Calculated properties

At the LAK level, AsGa6NP4 (No. 1) (remark: doubtful: it includes the strain energy of another functional's geometry) shows a mixing energy relative to Ga3P2N and Ga3AsP2 in the Cc structure of 38.11 meV/atom.